Task: estimate the GGA-PBEsol result for α-ThSi2-type SrSi2.
Answer: N(E) within ~0.2 eV of EF 0.274 states/eV per atom, ħω_p (directional average) 3.579 eV, Drude ħω_p (ab-plane component) 3.895 eV, c-axis Drude plasma frequency 2.842 eV, directionally averaged resistivity–mean free path product 24.96 10⁻¹⁶ Ω m² and ρλ perpendicular to the c-axis 21.73 10⁻¹⁶ Ω m²

Q: What does GGA-PBE give for Ag3Sn (space group P-3m1)?
A: The N(E) within ~0.2 eV of EF is 0.293 states/eV per atom and the average Fermi velocity is 11.17 10⁵ m/s.

Task: estimate the GGA-PBEsol result for TiW2N3 (space group P-6m2).
Answer: N(E) within ~0.2 eV of EF 0.363 states/eV per atom, ħω_p (directional average) 4.225 eV, Drude ħω_p (ab-plane component) 4.594 eV, c-axis Drude plasma frequency 3.369 eV, directionally averaged resistivity–mean free path product 12.29 10⁻¹⁶ Ω m² and ρλ perpendicular to the c-axis 10.88 10⁻¹⁶ Ω m²

Task: estimate the AM05 result for TiNbCN (space group P3m1).
Answer: N(E) within ~0.2 eV of EF 0.728 states/eV per atom and average Fermi velocity 2.488 10⁵ m/s